Computed values

[r2SCAN+rVV10] triclinic C₁₈H₉N₅ [No. 2]: distance to the next valence band = 0.00 eV
[DFT-r2SCAN] monoclinic Cu₂HfTeSe₂ [No. 12]: distance to the next valence band = 0.23 eV